Calculated properties

fcc Ir Σ5 (001) twist grain boundary containing Mg (substitutional at the most open Ir site, one solute per 0.74 nm²) was studied in r2SCAN (remark: this method missed its lab check), where its segregation energy ΔE_seg from a bulk Ir substitutional site (negative if bound) equals -0.50 eV.
zirconium at the coincidence-lattice interface of iridium (111) with the oxygen-terminated (0001) face of α-quartz SiO2 (on the most open Ir position, 1 solute per 0.83 nm², 13:4 surface-cell ratio, 13.9° in-plane rotation, SiO2 under -0.4% and -0.4% strain) was studied in r2SCAN (remark: not checked against measurements; an idealized interface, with no sites tried inside the SiO2; the partner has distorted; may depend strongly on the coverage; the solute relaxes over 1 Å off that site), where its segregation energy ΔE_seg from a bulk Ir substitutional site (negative if bound) equals -2.55 eV.
the Si-decorated coherent Ir(111)/Ru(0001) interface (one solute per 0.77 nm² of interface, lattice-matched at 1:1 surface cells with a 0° twist, mismatch strain of 0.5% and 0.5% taken up by Ru) was studied in RPBE (remark: not checked against measurements; an idealized interface, with no sites tried inside the Ru), where its min E_seg vs. substitutional solute in bulk Ir (E_seg < 0: segregation favored) equals 0.01 eV.
Within r2SCAN, Mo at the Ir(111)/TaN(0001) coincidence interface with Ta-terminated WC-type TaN (substitutional at the Ir site under greatest compression, 1.02 nm² per solute, 16:13 supercell matching, rotation 13.9°, in-plane strain in TaN of 2.7% and 2.7%) (remark: not checked against measurements; an idealized interface, with no sites tried inside the TaN) is found to have a segregation energy ΔE_seg from a bulk Ir substitutional site (negative if bound) of 0.30 eV.
Within r2SCAN, interfacial Ta in the Ir(111)/Al2O3(0001) coincidence interface (alpha polymorph of Al2O3, Al-terminated) (substitutional at the Ir site under greatest compression, 0.77 nm² per solute, 3:1 supercell matching, rotation 30°, in-plane strain in Al2O3 of -1.1% and -1.1%) (remark: not checked against measurements; an idealized interface, with no sites tried inside the Al2O3; the cell's two interfaces act on each other across the thin layer) is found to have a segregation energy ΔE_seg from a bulk Ir substitutional site (negative if bound) of -0.49 eV.
Within RPBE, Ta at the coincidence interface of Ir(111) with N-terminated TiN(111) (one solute atom per 1.02 nm², matched at 16:13 surface cells, rotated by 13.9°, TiN strained by 0.8% and 0.8%) (remark: not checked against measurements; an idealized interface, with no sites tried inside the TiN) is found to have a min E_seg vs. substitutional solute in bulk Ir (E_seg < 0: segregation favored) of -1.03 eV.
Mg impurity at the coincidence-matched Ir(111)/Ta(110) (bcc) heterointerface (on the most compressed Ir site, 1 solute/0.77 nm², 6:5 surface cells, twisted by 19.5°, Ta strained by 0.8% and -1.3% in plane) was studied in r2SCAN (remark: not checked against measurements; an idealized interface, with no sites tried inside the Ta), where its segregation energy ΔE_seg from a bulk Ir substitutional site (negative if bound) equals -0.09 eV.